Calculated properties

* β-trisilicon tetranitride, complex of a Mg atom occupying a Si lattice site and a Ge atom occupying a Si lattice site, charge -1, spin 1/2, about Cs symmetry, nucleus: Mg with 4 N at 1.92 to 2.00 Å, part of the defect, 2.0 Å from the atom with the most spin: DD-PBE0 on HSE06 geometries (remark: the isotropic part lacks core polarization) isotropic part of the ²⁵Mg hyperfine tensor 2.87 MHz, ²⁵Mg axial hyperfine parameter b (A∥ = a + 2b) -0.18 MHz
* Pd2Si (dipalladium silicide) (space group P-62m, no. 189), Co atom occupying a Pd lattice site, the lowest of the inequivalent sites: RPBE on r²SCAN geometries (remark: not checked against measurements) Co impurity formation energy, referenced to bulk Co and bulk Pd 0.70 eV
* monoclinic hafnium(IV) oxide, complex of a Nb atom occupying a Hf lattice site and a C atom occupying an O lattice site, charge +2, spin 1/2, on the O site with 3 Hf at a mean 2.08 Å, about C1 symmetry, nucleus: O with 1 Nb at 1.99 Å and 2 Hf at 2.12 to 2.20 Å, 2.59 Å from the atom with the most spin: HSE06 smallest-magnitude principal value of the ¹⁷O hyperfine tensor -2.79 MHz, intermediate-magnitude principal value of the ¹⁷O hyperfine tensor -3.10 MHz, ¹⁷O HFC principal value A_ii (greatest in magnitude) -33.2 MHz, core correction A_1c to the ¹⁷O Fermi-contact hyperfine coupling 8.21 MHz
* a proton bound to O at the 180° domain wall on (110) in polar orthorhombic (Pca21) Hf0.5Zr0.5O2, with the tetragonal pattern reversed and the polar layers in register, cations ordered in planes that alternate along c, charge +1, defect at (0.25, 0.75, 0.25) of the non-polar parent's cell, 3-fold O site, one defect per 74 Å² of wall, wall moving with oxygen crossing the cation plane: PBEsol on r²SCAN+rVV10 geometries (remark: not checked against measurements; depends on the cell's width) pristine-wall migration barrier for the same area of wall 0.256 eV
* HF2⁻ attack, with NH4⁺, on the Si-Si bond of SiHF-Si in water, at an edge site of a ten-atom Si cluster capped with H that models a Si(100) surface, 3 further explicit waters, etchant at 1 mol/L, its parts already together, associative path: LC-ωPBE-D3(BJ)/SMD//B3LYP-D4 (remark: this method missed its lab check; no saddle was found, so a constrained structure stands in for it) free energy of the second transition state (Si–Si bond breaking) with respect to the isolated reactants at 25 °C 79.3 kJ mol⁻¹
* oxidative attack of aqueous ClO⁻ on the Ge–Si bond of the Ge(OH)3–SiH3 cluster model of SiGe, 3 further explicit waters, etchant at 1 mol/L, multistep oxidation: ωB97M-V/C-PCM//B3LYP-D4 (remark: this method missed its lab check; the change with temperature is unreliable; only the oxidant's O transfer was searched, and its Cl transfer may be much faster; ωB97M-V's barriers for Ge and SiGe are far above those from measured etch rates) decadic logarithm of the Eyring–Polanyi rate per bond in s⁻¹ at 80 °C with etchant at 1 mol dm⁻³ 7.9
* a shorted capacitor of wurtzite AlN (0001) between V(111) electrodes, 8 cation planes thick, bcc V strained to fit the film, abrupt single-domain model: PBEsol on r²SCAN+rVV10 geometries (remark: the same calculation in r2SCAN+rVV10 missed its lab check; an electrode reconstructed; includes any change in the interface's bonding) n-type Schottky barrier for P away from the electrode relative to P toward it 0.28 eV
* gaseous Ge(OH)(OtBu), name: (tert-butoxo)(hydroxo)germanium: G0W0@ωB97X-D3(BJ)//ωB97X-D3(BJ) E_B of occupied level 7 (numbered from the HOMO, degenerate levels grouped) 13.4 eV, E_B of occupied level 8 (numbered from the HOMO, degenerate levels grouped) 14.0 eV, E_B of occupied level 9 (numbered from the HOMO, degenerate levels grouped) 14.3 eV, E_B of occupied level 10 (numbered from the HOMO, degenerate levels grouped) 14.6 eV, E_B of occupied level 11 (numbered from the HOMO, degenerate levels grouped) 15.7 eV, E_B of occupied level 12 (numbered from the HOMO, degenerate levels grouped) 16.3 eV
* alpha-quartz germanium(IV) oxide, Mg atom occupying a Ge lattice site, net spin 4 μB at charge +2 and 3 μB at charge +1, in a metastable form at charge +1: HISS (remark: it has rearranged away from the named sites; the same atoms are lower as another defect; the spin is unsure; such values missed their lab check) ΔE_rel at q = +2, initial geometry q = +1 1.30 eV, Huang-Rhys parameter for charge state +2, from the relaxed geometry of charge state +1 40, ħω_eff, charge state q = +2, along the +2/+1 configuration coordinate 28 meV, ΔE_rel at q = +1, initial geometry q = +2 1.42 eV, Huang-Rhys parameter for charge state +1, from the relaxed geometry of charge state +2 37, ħω_eff, charge state q = +1, along the +2/+1 configuration coordinate 33 meV
* 2H-aluminium nitride, Ce atom occupying an Al lattice site, neutral, 1 unpaired electron: r2SCAN on-site spring constant k_min of cerium in the most compliant direction 21.0 eV/Å², intermediate principal value of the onsite force-constant tensor Φ_ii of the cerium atom 21.5 eV/Å², on-site spring constant k_max of cerium in the direction of greatest stiffness 21.5 eV/Å²
* bare Si(111), with adatoms and rest atoms (2×2), etch step XeF2(g) → F (on 1 Si) + XeF (on 1 Si) (XeF2 breaking its Xe-F bond), 1.54 nm² cell: rev-vdW-DF2//r²SCAN+rVV10 (remark: not checked against measurements) energy of reaction, separated reactants to product -3.86 eV
* the W adatom on Si-terminated C11b WSi2(112), top atoms shifted to the lowest form found in the cut's own cell: PBEsol + transition-state theory with r²SCAN vibrations (remark: the same calculation in r2SCAN missed its lab check on pure metals' adatoms; its lowest form is W on Si's site plus Si adatom; a lower path may exist; may depend on the cell's size; this form of the face wouldn't be stable in equilibrium) log10 of the defect diffusivity along [11-1] in cm²/s at 300 °C -14.8
* acid-hydrolytic rupture of the Si–N linkage of Si(OH)3-NHSiH3 (a molecular model of silicon nitride) by H3O⁺ in aqueous media, no further explicit waters, etchant at 1 mol/L, associative path: r²SCAN-D4/SMD//B3LYP-D4 (remark: this method missed its lab check; the change with temperature is unreliable; with so few waters the barrier may be far off; ωB97M-V's Si-N barriers are far below those from measured etch rates) decadic logarithm of the Eyring–Polanyi rate per bond in s⁻¹ at 80 °C with etchant at 1 mol dm⁻³ 4.8, decadic logarithm of the Eyring–Polanyi rate per bond in s⁻¹ at 160 °C with etchant at 1 mol dm⁻³ 6.3
* thermal ALD of TiSi2 on Si-terminated C49-TiSi2(021) (axes a < c < b) from Ti(CH3CH(CH3)O)4, then SiH3Cl, doses: 10 Pa for 2 s then 100 Pa for 10 s, with 5 s purges: a mean-field microkinetic model on rev-vdW-DF2 (worse than guessing on published processes) (remark: this model missed its lab check; growth from the precursor alone may be false; the model has no sink for the precursor's carbon, so any that stays limits growth; saturation is unsure, as dense layers rebuild the surface; no growth of TiSi2, with solid SiC favoured; that may be false, as this functional puts deposition too far uphill) net Si growth per cycle at 100 °C 0.00 atoms/nm², net Ti growth per cycle at 100 °C 0.00 atoms/nm², net Si growth per cycle at 200 °C 0.00 atoms/nm², net Ti growth per cycle at 200 °C 0.00 atoms/nm², net Si growth per cycle at 300 °C 0.00 atoms/nm², net Ti growth per cycle at 300 °C 0.00 atoms/nm²
* O diffusion along the coincidence interface of Ir(111) with N-terminated wurtzite AlN(000-1), matched at 4:3 surface cells, rotated by 30°, AlN strained by 1% and 1%: r2SCAN (remark: this method missed its lab check; an idealized interface; metastable, as the host can rebuild around the defect) energy of the O interstitial relative to the lowest-energy O configuration there 0.00 eV
* amorphous indium gallium zinc oxide with an atomic ratio of In:Ga:Zn = 1:3:6, O atom (bonded to 2 Ga and 1 Zn; 2.66 Å from the defect) at an O vacancy holding two H (charge +2; as one H on metal and a hydroxyl; the missing O was bonded to 4 Zn; nearest metals Zn at 1.8 Å, Zn at 2.1 Å, Zn at 2.7 Å, Zn at 2.9 Å and Ga at 3.5 Å): HSE06 on r²SCAN geometries (remark: such values missed their lab check; a learned potential made the glass) ¹⁷O quadrupole coupling C_Q (eQV_zz/h) 5.92 MHz
* α-quartz SiO2 (space group P3221), Re on Si's site, charge 0, spin 1/2, about C2 symmetry, nucleus: Re with 4 O at 1.86 to 1.89 Å, part of the defect and with the most spin: DD-PBE0 on HSE06 geometries site spin magnetisation (Voronoi-cell integration) 0.755 electrons
* bare Nb(110) surface, ordered monolayer of the thiol C4H10S (R-SH → RS* + ½ H2, R = butyl), 3.72 molecules per nm², 2 per cell: optB88-vdW on rev-vdW-DF2 geometries (remark: not checked against measurements) ΔE_rxn per molecule (vs uncoated surface + gas, negative if favourable) -3.06 eV
* Si2N2O in non-crystalline form, reaction Si-N + HCl → Si-Cl + H-N of one molecule with one Si-N bond, at one 1.72 Å bond picked as typical, with the attacked Si bonded to 4 N, and the leaving N to 3 Si at angles of 118° and 128° to the bond: PBE0-D3(BJ) on r²SCAN+rVV10 geometries (remark: the same calculation in r2SCAN+rVV10 missed its lab check on reaction energies; a learned potential made the glass; other bonds change too; the molecule splits at another bond first; the attacked bond doesn't fully break) E(product) − E(empty glass) − E(free molecule) 1.17 eV
* dissociation of adsorbed Si2H6 into 2 SiH3* on Si-terminated Mo3Si(110) precovered with 3.0 CO nm⁻², 1.35 nm² cell: optB88-vdW//rev-vdW-DF2 (remark: the same calculation in rev-vdW-DF2 missed its lab check on clean surfaces' barriers; an adsorbate has partly split) reaction barrier measured from the adsorbed reactant 0.13 eV
* non-crystalline Ga-Zn oxide of metal composition Ga:Zn = 1:2, H atom (neighbours Zn at 1.67 Å (which has 3 O), Zn at 1.68 Å (3 O); nearest O at 2.59 and 2.68 Å) at an O vacancy with one H 2.1 Å away (charge 0; as H on metal; the missing O was bonded to 1 Ga and 3 Zn; the metals nearest to the vacant site are Ga at 1.7 Å, Zn at 2.1 Å, Zn at 2.4 Å, Zn at 2.4 Å and Zn at 3.3 Å): LAK on r²SCAN geometries (remark: not checked against measurements; a learned potential made the glass; it may ionize in a larger cell; this form is never the stable one in HSE06) isotropic hyperfine constant A_iso of ¹H 16.9 MHz, ¹H hyperfine interaction along the principal axis of weakest coupling 15.0 MHz, ¹H A-tensor principal value (middle by absolute value) 15.1 MHz, ¹H A-tensor principal value (largest by absolute value) 20.5 MHz
* CoCp(CO)2 adsorbed on bare TiN(111), ending in Ti, coverage 1.08 per nm², intact: rev-vdW-DF2 (remark: partly dissociated, with a bond stretched by over 18%) minimum Co-Ti distance between adsorbate Co and surface Ti 2.47 angstrom
* N* on clean Ru(10-10), coverage 1.09 per nm²: RPBE (remark: the same calculation in r2SCAN+rVV10 missed its lab check) adsorption energy (negative if bound) -5.47 eV, adsorption energy E_ads, with ½ E(N2) as the adsorbate reference -0.41 eV
* Cu(100), with half a layer of Cl in fourfold hollows (c(2×2)), recoil ejection of CuCl from the surface, kick along the outward normal to the group CuCl as a whole with ligands that it shared with its neighbours, which has 8 Cu-Cu, 1 Cu-Cl and 3 Cl-Cu bonds to the surface and whose Cu lies 1.66 Å below the highest atom, 1.01 nm² cell at 0 K: r2SCAN average QTAIM charge of the Cl atoms directly bonded to it before the impulse -0.53 e, average QTAIM charge of the Cu atoms directly bonded to it before the impulse 0.15 e
* H3PO4-promoted aqueous-phase hydrolysis of the Si-N linkage in the SiF3-N(CH3)2 cluster representing SiCN, 3 further explicit waters, etchant at 1 mol/L, associative path: r²SCAN-D4/SMD//B3LYP-D4 (remark: this method missed its lab check) ΔG(INT3, adduct) vs. separated reactants at 25 °C -58.6 kJ mol⁻¹, ΔG of the product complex vs. separated reactants (25 °C) -102.2 kJ mol⁻¹
* wurtzite AlN co-doped with Mg (6.25% of cation sites) and W (2.08% of cation sites), stress-free, one quasi-random Al44Mg3WN48 cell, uniform polarization reversal through the layered hexagonal structure: HSE06 on r²SCAN+rVV10 geometries calculated band-gap energy (at the transition state) 2.04 eV
* baddeleyite (zirconium(IV) oxide), complex of a Mg atom occupying a Zr lattice site and a C atom occupying an O lattice site, charge 0, spin 1, on the O site with 3 Zr at a mean 2.09 Å, about C1 symmetry, nucleus: Zr with 6 O at 2.11 to 2.20 Å and 1 C at 2.36 Å, 2.36 Å from the atom with the most spin: HSE06 (remark: the isotropic part lacks core polarization) ⁹¹Zr anisotropic hyperfine coupling constant b (A∥ = a + 2b) -5.40 MHz
* Al(CH3)2 on Al/Ni-terminated NiAl(110) in the presence of preadsorbed CH2CHCH2 (3.2 × 10¹⁴ cm⁻²), 0.94 nm² cell: r²SCAN+rVV10//rev-vdW-DF2 (remark: the same calculation in rev-vdW-DF2 missed its lab check on clean surfaces) formation energy relative to Al(s), CH4(g) and H2(g) 0.35 eV, shift in adsorption energy vs. the clean surface (positive if weaker) 0.17 eV
* GaN(10-10) with OH singly capping each uppermost Ga and H singly capping each uppermost N, at an adsorbed HF loading of 4.1 per nm², reaction HF(g) → HF(surface, split or whole), 0.99 nm² cell: RPBE//r²SCAN+rVV10 (remark: not checked against measurements; a rebuilt layer, which a real surface needn't reach) average ΔE of reaction over the coverage range from zero to the present coverage -0.82 eV, mean energy of reaction for raising the coverage from 2.0 per nm² to this value -0.98 eV
* single-layer MoS2 loaded with 1.4 nm⁻² of added F, recoil ejection of F from the surface, kick along the outward normal to the F atom, which has 1 F-S bond to the surface and is outermost, 1.40 nm² cell at 0 K: HSE06 on r²SCAN geometries (remark: not checked against measurements) unrelaxed binding energy of F (cost of removal as a neutral atom, all atoms fixed) 2.21 eV
* isolated TiO2(101) slab of 6 cation layers cleaved from bulk anatase (I41/amd), 2×1 cell, bare, doped with 2 Nd for Ti and 1 O vacancy per 39 Å² cell, dopants in the middle layers: r²SCAN+rVV10 (remark: not checked against measurements; the k-mesh can miss a band edge; 4f levels left out) ionization energy (IE) on the side with the higher vacuum energy 7.72 eV, ionization potential (IP) at the face with the lower vacuum level 7.25 eV, electron affinity referenced to the higher of the slab's two vacuum levels 5.16 eV, E_EA on the low-vacuum-level side of the slab 4.69 eV, calculated band-gap energy (counting any surface states) 2.56 eV
* KTaO3 (potassium metatantalate) (space group Pm-3m, no. 221), cubic perovskite structure, in tension along [100], other stresses relaxed: PBEsol (remark: past the first instability in r2SCAN) true axial stress σ_t under 15% tensile strain 30.7 GPa, true axial stress σ_t under 17.5% tensile strain 31.9 GPa, true axial stress σ_t under 20% tensile strain 32.4 GPa, true axial stress σ_t under 22.5% tensile strain 32.5 GPa, true axial stress σ_t under 25% tensile strain 32.2 GPa, true axial stress σ_t under 27.5% tensile strain 31.6 GPa